Computed values

Compound & Symmetry & Functional & Remark & Magnetic moment per atom [μB/atom] \\
\hline
Ga$_2$TaO$_3$ & No. 3 & r2SCAN & - & 0.00 \\
Ba$_2$Ca$_2$Sb$_2$O & No. 139 & r2SCAN & - & 0.00 \\
Mo$_{15}$S$_{19}$ & No. 176 & r2SCAN & the magnetic order is undecided & 0.03 \\
BaCaS2 & R-3m & r2SCAN & - & 0.00 \\
In2AsN & I4/mcm & r2SCAN+rVV10 & - & 0.00 \\
ZnGe2P2 & P2 & r2SCAN+rVV10 & - & 0.00 \\
Pt$_3$Se$_2$ & No. 58 & r2SCAN+rVV10 & - & 0.00 \\
ScPS$_4$ & No. 2 & r2SCAN+rVV10 & - & 0.00 \\
Ta$_3$CoB$_4$ & No. 141 & r2SCAN & - & 0.00 \\
RuSi$_2$O$_7$ & No. 3 & r2SCAN+rVV10 & - & 0.00 \\
Zr2Ge3 & C2/c & r2SCAN & - & 0.00 \\
Be$_3$B$_6$C$_2$ & No. 167 & r2SCAN & - & 0.00 \\
CuTiS2 & R3m & r2SCAN+rVV10 & - & 0.00 \\
Cu2SnO5 & P2/c & r2SCAN+rVV10 & - & 0.00 \\
V$_3$Se$_5$ & No. 194 & r2SCAN+rVV10 & the magnetic order is undecided & 0.62 \\
Mn$_2$GeTaSe$_6$ & No. 62 & r2SCAN+rVV10 & - & 0.00 \\
Sr$_2$Ag$_2$O$_3$ & No. 139 & r2SCAN & - & 0.00 \\
Cu$_3$ZrO$_4$ & No. 1 & r2SCAN & - & 0.02 \\
AlMo$_4$N$_5$ & No. 160 & r2SCAN & - & 0.00 \\
CsBeVS$_3$ & No. 12 & r2SCAN & the magnetic order is undecided & 0.33 \\
Zr$_6$Nb$_3$C$_2$N$_7$ & No. 187 & r2SCAN & - & 0.00 \\
Cu2 Mg1 Si1 Te4 & C2, #5 & r2SCAN+rVV10 & - & 0.00 \\
MoCuGeP$_3$ & No. 156 & r2SCAN+rVV10 & - & 0.00 \\
Bi4As2Te3 & P-3m1 & r2SCAN+D4 & - & 0.00 \\
Gd$_2$Ni$_2$O$_5$ & No. 26 & r2SCAN+U & the magnetic order is undecided & 0.00 \\
Zr$_3$MnRuAlO & No. 216 & r2SCAN & - & 0.00 \\
Ce$_2$MnN$_3$ & No. 71 & r2SCAN & - & 0.00 \\
Mg$_2$WSe$_4$ & No. 26 & r2SCAN+rVV10 & - & 0.00 \\
TaSn & No. 166 & r2SCAN & - & 0.00 \\
Sn$_2$GeSi & No. 8 & r2SCAN & - & 0.00 \\
CaBe$_3$O$_4$ & No. 190 & r2SCAN & - & 0.00 \\
BaIn$_2$BiSb & No. 11 & r2SCAN+rVV10 & - & 0.00 \\